DFT results

- SmB₂C₂ (No. 127): DFT (r2SCAN) principal component of the electric field gradient at the boron site 1.55 ×10²¹ V/m², (V_xx − V_yy)/V_zz at the B site 0.24, absolute value of the nuclear quadrupole coupling constant of boron 1.52 MHz, highest NQR transition frequency for B 0.768 MHz, principal component of the electric field gradient at the carbon site 2.00 ×10²¹ V/m², (V_xx − V_yy)/V_zz at the C site 0.17